* O2Zr (P4_2/nmc, no. 137): r²SCAN effective mass of electrons 0.83 m0
* FGaHfN2 (P-6m2, no. 187): GGA-PBEsol effective mass of electrons 0.21 m0
* ordered ThNBr0.5Cl0.5 (P2_1/m, no. 11): GGA-PBEsol effective mass of electrons 0.64 m0
* ScBiAl2O6 (R3), +2% biaxial strain in the (0001) plane: r²SCAN effective mass of electrons 0.61 m0
* ScGaSi2O7 (C2): r²SCAN effective mass of electrons 0.78 m0
* CrSbO4 (Cmcm): SCAN (remark: not the ground state; doubtful) effective mass of electrons 0.41 m0
* Pb7SeTe6 (C2/m): GGA-PBEsol (remark: doubtful) effective mass of electrons 0.14 m0
* Cd6S5Se (P3m1, no. 156): TASK effective mass of electrons 0.20 m0
* ordered Hf0.5Zr0.5Se2 (P2_1/m, no. 11), under uniaxial strain of -3% in the [100] direction, other dimensions fixed: GGA-PBEsol effective mass of electrons 0.32 m0
* InAlN2 (Cm), +1.5% uniaxial strain along [100]: DFT-LDA effective mass of electrons 0.18 m0
* ordered CdS0.5Se0.5 (R3m, no. 160), applied [11-20]–[0001] shear of +1.8%: vdW-DF2 (remark: doubtful: the gap is so narrow that the bands may be inverted) effective mass of electrons 0.04 m0
* ordered In0.2Al0.8Sb (Cm, no. 8): SCAN (remark: doubtful) effective mass of electrons 0.23 m0